Relaxed structures from a DFT study of the gas-phase protolysis RhCl(PF3)2 + (CH3)3CNH2 → Rh((CH3)3CNH)(PF3)2 + HCl

They can include metastable forms and fragments. Learned potentials proposed many of the starting structures.

A free molecule (4 C, 6 F, 10 H, 1 N, 2 P and 1 Rh atoms, singlet), relaxed in ωB97X-D3(BJ):
24
pbc="F F F"
Rh 0.229 1.562 0.093
C -1.328 -1.925 -0.54
H -1.952 -1.776 -1.436
H -1.814 -1.41 0.303
H -1.3 -3.004 -0.321
C 0.087 -1.371 -0.763
C 0.932 -1.567 0.497
H 1.936 -1.134 0.359
H 1.044 -2.637 0.732
H 0.461 -1.072 1.362
C 0.748 -2.084 -1.953
H 0.16 -1.936 -2.874
H 1.76 -1.686 -2.125
H 0.822 -3.167 -1.768
N 0.017 0.063 -1.072
H -0.547 0.191 -1.908
F -2.109 3.334 1.319
P -1.398 1.943 1.343
F -1.233 1.813 2.891
F -2.671 1.05 1.188
F 1.526 3.316 2.488
P 1.249 3.256 0.95
F 0.674 4.698 0.775
F 2.707 3.544 0.46

The reactants' complex (4 C, 1 Cl, 6 F, 11 H, 1 N, 2 P and 1 Rh atoms, singlet), relaxed in ωB97X-D3(BJ):
26
pbc="F F F"
Rh -0.194 1.474 0.749
Cl -0.788 2.755 -1.115
F -0.326 4.503 1.734
P 0.622 3.295 1.507
F 1.718 3.994 0.657
F 1.361 3.327 2.886
F 1.561 -0.161 2.923
P 0.15 0.397 2.536
F -0.181 1.063 3.91
F -0.664 -0.932 2.744
C 0.741 -0.327 -1.955
H 1.399 0.306 -1.342
H 1.364 -1.013 -2.548
H 0.192 0.335 -2.641
C -0.215 -1.131 -1.073
C 0.568 -1.984 -0.075
H 1.158 -2.74 -0.614
H 1.266 -1.368 0.509
H -0.104 -2.512 0.62
C -1.123 -2.019 -1.933
H -1.707 -1.412 -2.644
H -0.525 -2.737 -2.514
H -1.826 -2.593 -1.307
N -1.079 -0.171 -0.311
H -1.647 0.352 -0.978
H -1.722 -0.7 0.272
